{"compound": "FeCo₂Pt₅Ni₂", "space_group": "P4/mmm, #123", "system": "(110) face, d_slab = 5.7 Å", "method": "PBEsol", "specific surface energy [J m-2]": 2.55}
{"compound": "RuNiSi", "space_group": "Pnma, #62", "system": "(100) face, d_slab = 8.2 Å", "method": "HSE12s", "remark": "doubtful: it includes the strain energy of another functional's geometry", "specific surface energy [J m-2]": 2.77}
{"compound": "beta-SrCN2", "space_group": "R-3m", "system": "(10-10) surface, 6.8 Å film", "method": "r²SCAN+SOC", "remark": "doubtful: it includes the strain energy of another functional's geometry", "specific surface energy [J m-2]": 0.91}
{"compound": "MnSi₂", "space_group": "I4/mmm, #139", "system": "(001) face, d_slab = 7.3 Å", "method": "r2SCAN", "remark": "doubtful", "specific surface energy [J m-2]": 2.07}
{"compound": "ScRu₄Sn₆", "space_group": "I4̄2m, #121", "system": "(001) face, d_slab = 4.9 Å", "method": "r²SCAN+D3(BJ)", "specific surface energy [J m-2]": 1.72}
{"compound": "TiCu₂Ga", "space_group": "Fm3̄m, #225", "system": "(110) face, d_slab = 4.2 Å", "method": "r2SCAN", "specific surface energy [J m-2]": 1.70}
{"compound": "IrRh₂Al₃", "space_group": "P4/mmm, #123", "system": "(101) face, d_slab = 11.3 Å", "method": "HSE12", "remark": "doubtful: it includes the strain energy of another functional's geometry", "specific surface energy [J m-2]": 2.64}
{"compound": "Mg₅Pd₆Sn", "space_group": "P2/m, #10", "system": "(001) face, d_slab = 19.9 Å", "method": "PBEsol", "specific surface energy [J m-2]": 1.29}
{"compound": "Pt₆Ni₅Si", "space_group": "Cmmm, #65", "system": "(010) face, d_slab = 5.8 Å", "method": "PBEsol", "specific surface energy [J m-2]": 2.44}
{"compound": "CaMgGe", "space_group": "P4/nmm, #129", "system": "(100) face, d_slab = 13.1 Å", "method": "PET-OMat-S+D3(BJ) (machine-learned potential)", "specific surface energy [J m-2]": 1.12}
{"compound": "YCuBC", "space_group": "P4/nmm", "system": "(100) surface, 3.5 Å film", "method": "LDA", "remark": "doubtful: it includes the strain energy of another functional's geometry", "specific surface energy [J m-2]": 2.03}
{"compound": "Mg₂Si", "space_group": "P4/nmm, #129", "system": "(100) face, d_slab = 8.3 Å", "method": "MACE-MPA-0 (machine-learned potential)", "specific surface energy [J m-2]": 0.66}
{"compound": "Pb3SnSe4", "space_group": "C2/m", "system": "(010) surface, 10.7 Å film", "method": "PET-MAD-S 1.6 (machine-learned potential)", "specific surface energy [J m-2]": 0.46}
{"compound": "Zr₂TiAl", "space_group": "Fm3̄m, #225", "system": "(110) face, d_slab = 7.2 Å", "method": "MACE-MPA-0 (machine-learned potential)", "specific surface energy [J m-2]": 1.53}
{"compound": "BaPd₂Ga", "space_group": "R3̄m, #166", "system": "(101̄0) face, d_slab = 7.6 Å", "method": "SOGGA", "remark": "doubtful: it includes the strain energy of another functional's geometry", "specific surface energy [J m-2]": 1.15}
{"compound": "MgPt5Pd2", "space_group": "I4/mmm", "system": "(100) surface, 9.7 Å film", "method": "r2SCAN", "specific surface energy [J m-2]": 2.01}
{"compound": "Hf₄ZrC₅", "space_group": "I4/m, #87", "system": "(001) face, d_slab = 9.2 Å", "method": "PBEsol", "specific surface energy [J m-2]": 1.97}
{"compound": "CoNiCu6", "space_group": "R3m", "system": "(11-20) surface, 6.2 Å film", "method": "EAM (force field)", "specific surface energy [J m-2]": 1.83}
{"compound": "PtAu₄Ag", "space_group": "Cmc2₁, #36", "system": "(010) face, d_slab = 22.1 Å", "method": "PET-OMAD-S (machine-learned potential)", "remark": "doubtful: the cells may differ in a second way, such as a distortion that only some of them made, so their differences needn't come from the stated change", "specific surface energy [J m-2]": 1.17}
{"compound": "Cu₃Ge", "space_group": "Pm3̄m, #221", "system": "(311) face, d_slab = 11.0 Å", "method": "HISS", "remark": "doubtful: it includes the strain energy of another functional's geometry", "specific surface energy [J m-2]": 1.28}
{"compound": "ZrAuGa", "space_group": "P6₃mc, #186", "system": "(112̄0) face, d_slab = 8.7 Å", "method": "HSE06", "remark": "doubtful: it includes the strain energy of another functional's geometry", "specific surface energy [J m-2]": 1.93}
{"compound": "MgNb₂Ir₂", "space_group": "P4/mbm, #127", "system": "(100) face, d_slab = 3.8 Å", "method": "r²SCAN+SOC", "specific surface energy [J m-2]": 2.40}
{"compound": "BaSiTe₃", "space_group": "P1̄, #2", "system": "(010) face, d_slab = 7.7 Å", "method": "vdW-DF2", "remark": "doubtful: it includes the strain energy of another functional's geometry", "specific surface energy [J m-2]": 0.26}
{"compound": "HfTi₂GeO₈", "space_group": "Immm, #71", "system": "(010) face, d_slab = 9.7 Å", "method": "r2SCAN", "specific surface energy [J m-2]": 1.18}